Computed values

Task: estimate the r²SCAN+rVV10 result for a C atom (in C2H5Al; bonded to 3 H and C) of the adsorbed product of the step O-H* + O-AlEt2* → (O)2AlEt* + C2H6 (earlier: AlEt3 monomer binds at O-H and loses Et as C2H6) on amorphous SiO<sub>2</sub> with 4.1 OH groups/nm² (adsorbate coverage of 0.69 per nm²) (remark: one small patch, and a learned potential made the glass; the surface is metastable, as it has a lower form; the product may have lower forms).
Answer: length of the C–H bond 1.09 Å, bond distance R(C–C) 1.54 Å and height above the topmost non-hydrogen atom of the adsorbate-free surface 2.5 Å